DFT results

Q: What does r2SCAN give for grain-boundary Zr in bcc Mo, S3 (112)[1-10] symmetric tilt boundary (substituting on the most open Mo site, one solute atom per 0.73 nm²) (remark: this method missed its lab check)?
A: The impurity segregation energy with respect to the substitutional position in bulk Mo (negative = attractive) is -0.06 eV.

Task: estimate the PBEsol result for Co-segregated Mo(001)/TiN(001) coincidence interface (one solute atom per 0.79 nm², matched at 8:9 surface cells, rotated by 45°, TiN strained by -0.7% and -0.7%) (remark: not checked against measurements; an idealized interface, with no sites tried inside the TiN).
Answer: energy change on moving the solute from a substitutional site in bulk Mo to the most stable segregation site -2.45 eV